According to DFT (r2SCAN), Au8Zn2Al (No. 12) has a reflectance at 450 nm of 62 %, a reflectance at 550 nm of 71 %, a reflectance at 633 nm of 75 % and a reflectance at 650 nm of 76 %.